{"formula": "CsRbY2Se4", "sg": "P-6m2", "case": "(11-20) surface, 8.4 Å film", "xc": "mBEEF", "ionization potential [eV]": 4.7}
{"formula": "CsRbPb2Bi2(010) slab", "sg": "Imm2", "case": "7.0 Å thick", "xc": "DFT (r2SCAN)", "ionization potential [eV]": 3.6}
{"formula": "Ge2O3", "case": "selenium-for-oxygen substitution in a sheet, 1 out of 18", "xc": "DFT (PBEsol)", "remark": "doubtful", "ionization potential [eV]": 5.7}
{"formula": "Ga5P2As2Sb(100) slab", "sg": "C2", "case": "13.4 Å thick", "xc": "hybrid DFT (HSE06)", "ionization potential [eV]": 5.1}
{"formula": "SnGe3", "sg": "Imm2", "case": "(010) surface, 6.8 Å film, hydrogen-capped", "xc": "r²SCAN+D3(BJ)", "ionization potential [eV]": 4.5}
{"formula": "ZnCN2", "sg": "I-42d", "case": "(110) surface, 9.3 Å film", "xc": "DFT (PBEsol)", "ionization potential [eV]": 6.2}
{"formula": "SnTeS4", "sg": "Pmn2_1", "case": "two-dimensional (2D) nanosheet, layer count 2", "xc": "DFT (LDA)", "ionization potential [eV]": 6.0}
{"formula": "RbK3Na2As2(11-20) slab", "sg": "P3m1", "case": "10.6 Å thick", "xc": "HLE16", "ionization potential [eV]": 2.8}
{"formula": "In2F3(110) slab", "sg": "C2/m", "case": "8.2 Å thick", "xc": "DFT (PBEsol)", "ionization potential [eV]": 5.3}
{"formula": "ScSe2", "case": "neutral selenium monovacancy (3-fold site) in a sheet, cell size N_atoms = 36", "xc": "hybrid DFT (HSE06)", "ionization potential [eV]": 6.4}
{"formula": "TlGeSbBr6(11-20) slab", "sg": "P312", "case": "3.6 Å thick", "xc": "HISS", "ionization potential [eV]": 7.2}
{"formula": "HfZrSSe3", "case": "two-dimensional (2D) nanosheet", "xc": "r²SCAN-L", "ionization potential [eV]": 5.9}